Simulation summary

[DD-PBE0 on HSE06 geometries] C [Fd-3m], mercury at a substitutional site, charge 0, spin 1, about C2v symmetry, nucleus: Hg with 4 C at 1.91 to 1.96 Å, part of the defect, 1.96 Å from the atom with the most spin: atomic spin population (Voronoi partitioning) = 0.288 electrons
[r2SCAN on HSE06 geometries] rock-salt MgO, silver substitutional on magnesium, charge +2, spin 1/2, about D4h symmetry, nucleus: Mg with 6 O at 2.05 to 2.17 Å, 3.03 Å from the atom with the most spin, mean of 8 alike: atomic spin population (Voronoi partitioning) = -0.002 electrons
[DD-PBE0 on HSE06 geometries] cubic Y2O3 [Ia-3], hafnium substitutional on yttrium paired with a fluorine substitutional on oxygen, charge -1, spin 1/2, on the Y site with 6 O at a mean 2.28 Å, about C1 symmetry, nucleus: Y with 6 O at 2.24 to 2.38 Å, 3.71 Å from the atom with the most spin: atomic spin population (Voronoi partitioning) = 0.133 electrons
[r2SCAN on HSE06 geometries] baddeleyite-type HfO2, silicon substitutional on hafnium paired with a magnesium substitutional on hafnium, charge -1, spin 1/2, about C1 symmetry, nucleus: Si with 5 O at 1.67 to 1.84 Å, part of the defect, 1.72 Å from the atom with the most spin (remark: this charge is never the stable one): atomic spin population (Voronoi partitioning) = -0.004 electrons
[DD-PBE0 on HSE06 geometries] diamond-cubic Ge, nitrogen at a substitutional site paired with gallium at a substitutional site, at the measured lattice, charge -1, spin 1/2, about C3v symmetry, nucleus: Ga with 1 N at 2.14 Å and 3 Ge at 2.48 Å, part of the defect, 3.4 Å from the atom with the most spin (remark: the cell is far too small for this state; sensitive to the k-mesh): atomic spin population (Voronoi partitioning) = 0.021 electrons
[r2SCAN on HSE06 geometries] 4H-SiC [P63mc], platinum interstitial, 4H polytype, charge -1, spin 1/2, about C1 symmetry, nucleus: C with 4 Si at 1.81 to 1.89 Å, 1.81 Å from the atom with the most spin: atomic spin population (Voronoi partitioning) = 0.044 electrons
[DD-PBE0 on HSE06 geometries] hexagonal La2O3 [P-3m1], oxygen interstitial paired with a silicon substitutional on lanthanum, charge 0, spin 1/2, about C1 symmetry, nucleus: La with 7 O at 2.35 to 2.74 Å, 2.64 Å from the atom with the most spin, mean of 2 alike (remark: this charge is never the stable one): atomic spin population (Voronoi partitioning) = -0.003 electrons
[PBEsol on HSE06 geometries] monoclinic ZrO2 [P21/c], oxygen-site vacancy paired with a tantalum substitutional on zirconium, charge 0, spin 1/2, on the O site with 4 Zr at a mean 2.21 Å, about C1 symmetry, nucleus: Zr with 6 O at 2.04 to 2.31 Å, 3.32 Å from the atom with the most spin: atomic spin population (Voronoi partitioning) = 0.047 electrons
[DD-PBE0 on HSE06 geometries] HfZrO4 [Pc], yttrium substitutional on hafnium paired with a fluorine substitutional on oxygen, polar orthorhombic phase, Hf and Zr in alternate (001) planes, charge -1, spin 1/2, on the O site with 1 Hf and 2 Zr at a mean 2.11 Å, about C1 symmetry, nucleus: Zr with 7 O at 2.07 to 2.21 Å, 3.31 Å from the atom with the most spin (remark: this charge is never the stable one): atomic spin population (Voronoi partitioning) = 0.103 electrons
[DD-PBE0 on HSE06 geometries] diamond cubic Si, silicon interstitial paired with bismuth at a substitutional site, charge 0, spin 1/2, about Cs symmetry, nucleus: Si with 3 Si at 2.29 to 2.34 Å and 1 Bi at 2.53 Å, part of the defect, 2.53 Å from the atom with the most spin: atomic spin population (Voronoi partitioning) = 0.007 electrons
[r2SCAN on HSE06 geometries] beta-Si3N4 [P63/m], interstitial Rh, charge -2, spin 1/2, about C3h symmetry, nucleus: Si with 4 N at 1.72 to 1.74 Å, 6.05 Å from the atom with the most spin, mean of 6 alike (remark: this charge is never the stable one): atomic spin population (Voronoi partitioning) = 0.001 electrons
[PBEsol on HSE06 geometries] α-quartz SiO2 [P3221], zirconium substitutional on silicon paired with a hafnium substitutional on silicon, charge +1, spin 1/2, about C1 symmetry, nucleus: Si with 4 O at 1.61 Å, 4.21 Å from the atom with the most spin: atomic spin population (Voronoi partitioning) = 0.000 electrons
[r2SCAN on HSE06 geometries] wurtzite AlN [P63mc], titanium substitutional on aluminum, charge -1, spin 1, about C3v symmetry, nucleus: Al with 4 N at 1.85 to 1.92 Å, 2.93 Å from the atom with the most spin, mean of 3 alike: atomic spin population (Voronoi partitioning) = 0.021 electrons
[DD-PBE0 on HSE06 geometries] zinc-blende GaP [F-43m], hydrogen interstitial paired with a phosphorus-site vacancy, charge +1, spin 1/2, about Cs symmetry, nucleus: Ga with 4 P at 2.36 Å, 3.86 Å from the atom with the most spin (remark: this charge is never the stable one): atomic spin population (Voronoi partitioning) = 0.021 electrons
[r2SCAN on HSE06 geometries] α-Al2O3, oxygen interstitial paired with a hafnium substitutional on aluminum, charge +2, spin 1/2, about C1 symmetry, nucleus: O with 1 O at 1.35 Å, 1 Al at 1.78 Å and 1 Hf at 2.45 Å, part of the defect and with the most spin: atomic spin population (Voronoi partitioning) = 0.450 electrons
[DD-PBE0 on HSE06 geometries] β-Ga2O3 [C2/m], Li on Ga's site next to Zn on Ga's site, charge 0, spin 1/2, on the Ga site with 4 O at a mean 1.84 Å and the Ga site with 4 O at a mean 1.84 Å, about C1 symmetry, nucleus: Ga with 6 O at 1.96 to 2.09 Å, 3.28 Å from the atom with the most spin: atomic spin population (Voronoi partitioning) = -0.002 electrons
[r2SCAN on HSE06 geometries] zinc-blende InP [F-43m], phosphorus on the indium site paired with a magnesium substitutional on indium, charge 0, spin 1/2, about C1 symmetry, nucleus: In with 4 P at 2.54 to 2.61 Å, 6.46 Å from the atom with the most spin: atomic spin population (Voronoi partitioning) = 0.018 electrons
[DD-PBE0 on HSE06 geometries] cassiterite (SnO2), chromium substitutional on tin, charge +2, spin 1, about C2v symmetry, nucleus: Sn with 6 O at 2.02 to 2.24 Å, 3.58 Å from the atom with the most spin, mean of 2 alike: atomic spin population (Voronoi partitioning) = 0.001 electrons
[DD-PBE0 on HSE06 geometries] zircon-type HfSiO4, silicon-site vacancy paired with a phosphorus substitutional on silicon, charge 0, spin 1/2, about C1 symmetry, nucleus: Hf with 8 O at 1.96 to 2.41 Å, 3.18 Å from the atom with the most spin: atomic spin population (Voronoi partitioning) = -0.001 electrons